Simulation summary

We ran r2SCAN-D4//PBE0-D3(BJ) on the gas-phase reaction AuMe(SMe2) → AuMe + Me2S (remark: this method missed its lab check) and found that its BDE at 298 K is 138.0 kJ/mol.
When the gas-phase reaction AlBr3(NH2Me) → AlBr3 + MeNH2 is calculated with CCSD(T)//PBE0-D3(BJ), the BDE at 298 K is 171.4 kJ/mol.
We ran ωB97M(2)//PBE0-D3(BJ) on the gas-phase reaction Ga(NHtBu)3 → Ga(NHtBu)2 + NHtBu (remark: not checked against measurements) and found that its BDE at 298 K is 349.9 kJ/mol.
We ran r2SCAN-D4//PBE0-D3(BJ) on the gas-phase reaction Mo(C2Me2)(CO)5 → Mo(CO)5 + butyne (C2Me2: 2-butyne, butyne: 2-butyne) (remark: this method missed its lab check) and found that its BDE at 298 K is 108.8 kJ/mol.
We ran ωB97M(2)//PBE0-D3(BJ) on the gas-phase reaction Mg(NHMe)2 → Mg(NHMe) + NHMe (remark: not checked against measurements) and found that its BDE at 298 K is 301.4 kJ/mol.
When the gas-phase reaction InCl3(NH3) → InCl3 + NH3 is calculated with PBE0-D3(BJ) (remark: this method missed its lab check), the BDE at 298 K is 119.3 kJ/mol and the reaction entropy at a temperature of 298 K and a pressure of 1 bar is 132 J/(mol K).
We ran r2SCAN-D4//PBE0-D3(BJ) on the gas-phase reaction ZrCl3(NEt2) → ZrCl2(NEt2) + Cl (remark: not checked against measurements) and found that its BDE at 298 K is 490.6 kJ/mol.
When the gas-phase reaction Si(NMe2)2(OiPr)2 → Si(NMe2)(OiPr)2 + NMe2 is calculated with CCSD(T)//PBE0-D3(BJ) (remark: not checked against measurements), the BDE at 298 K is 433.9 kJ/mol.
When the gas-phase reaction AlH2(OiPr) → AlH(OiPr) + H is calculated with r2SCAN-D4//PBE0-D3(BJ) (remark: not checked against measurements), the BDE at 298 K is 335.9 kJ/mol.
We ran ωB97M-V//PBE0-D3(BJ) on the gas-phase reaction LaCp2(NHtBu) → LaCp2 + NHtBu (remark: not checked against measurements) and found that its BDE at 298 K is 376.8 kJ/mol, its Gibbs free energy change of the reaction at 298 K and 1 bar is 326 kJ/mol, its Gibbs free energy change of the reaction at 500 K and 1 bar is 288 kJ/mol and its Gibbs free energy change of the reaction at 700 K and 1 bar is 249 kJ/mol.
When the gas-phase reaction AlCl2(StBu) → AlCl2 + StBu is calculated with CCSD(T)//PBE0-D3(BJ) (remark: not checked against measurements), the BDE at 298 K is 372.4 kJ/mol.
We ran CCSD(T)//PBE0-D3(BJ) on the gas-phase reaction Ge(nPr)Cl3 → GeCl3 + nPr and found that its BDE at 298 K is 332.0 kJ/mol.
When the gas-phase reaction ZrCl4(NCMe) → ZrCl4 + MeCN (NCMe: acetonitrile) is calculated with r2SCAN-D4//PBE0-D3(BJ) (remark: not checked against measurements), the BDE at 298 K is 65.7 kJ/mol.
When the gas-phase reaction Si(OMe)3(OtBu) → Si(OMe)3 + OtBu is calculated with CCSD(T)//PBE0-D3(BJ) (remark: not checked against measurements), the BDE at 298 K is 534.4 kJ/mol.
When the gas-phase reaction Te(SiMe3)2 → Te(SiMe3) + SiMe3 is calculated with ωB97M-V//PBE0-D3(BJ) (remark: spin-orbit coupling is treated only roughly), the BDE at 298 K is 289.1 kJ/mol, the Gibbs free energy change of the reaction at 298 K and 1 bar is 234 kJ/mol, the Gibbs free energy change of the reaction at 500 K and 1 bar is 195 kJ/mol and the Gibbs free energy change of the reaction at 700 K and 1 bar is 157 kJ/mol.
When the gas-phase reaction NiCl2(PH3) → NiCl2 + PH3 is calculated with r2SCAN-D4//PBE0-D3(BJ) (remark: this method missed its lab check; a ground state's spin is unsure), the BDE at 298 K is 87.5 kJ/mol.
We ran r2SCAN-D4//PBE0-D3(BJ) on the gas-phase reaction GaMe2(SiCl3) → GaMe2 + SiCl3 (remark: not checked against measurements) and found that its BDE at 298 K is 279.8 kJ/mol.
When the gas-phase reaction W(CO)5(PH3) → W(CO)5 + PH3 is calculated with ωB97M(2)//PBE0-D3(BJ) (remark: this method missed its lab check), the BDE at 298 K is 173.1 kJ/mol.
We ran r2SCAN-D4//PBE0-D3(BJ) on the gas-phase reaction Pt(CO)4 → Pt(CO)3 + CO (remark: not checked against measurements) and found that its BDE at 298 K is 71.3 kJ/mol.
When the gas-phase reaction W(O)Et4 → W(O)Et3 + Et is calculated with r2SCAN-D4//PBE0-D3(BJ), the BDE at 298 K is 168.3 kJ/mol.
We ran CCSD(T)//PBE0-D3(BJ) on the gas-phase reaction AlMe2(NEtMe) → AlMe2 + NEtMe (remark: not checked against measurements) and found that its BDE at 298 K is 401.3 kJ/mol.
We ran PBE0-D3(BJ) on the gas-phase reaction PMe2(OEt) → PMe2 + OEt (remark: not checked against measurements) and found that its BDE at 298 K is 329.6 kJ/mol and its reaction entropy at a temperature of 298 K and a pressure of 1 bar is 189 J/(mol K).
We ran ωB97M-V//PBE0-D3(BJ) on the gas-phase reaction TaF4(NHMe) → TaF4 + NHMe (remark: not checked against measurements) and found that its BDE at 298 K is 380.8 kJ/mol, its Gibbs free energy change of the reaction at 298 K and 1 bar is 328 kJ/mol, its Gibbs free energy change of the reaction at 500 K and 1 bar is 291 kJ/mol and its Gibbs free energy change of the reaction at 700 K and 1 bar is 255 kJ/mol.
When the gas-phase reaction ZrCpI3 → ZrCpI2 + I is calculated with ωB97M-V//PBE0-D3(BJ) (remark: not checked against measurements), the BDE at 298 K is 293.4 kJ/mol, the Gibbs free energy change of the reaction at 298 K and 1 bar is 254 kJ/mol, the Gibbs free energy change of the reaction at 500 K and 1 bar is 226 kJ/mol and the Gibbs free energy change of the reaction at 700 K and 1 bar is 198 kJ/mol.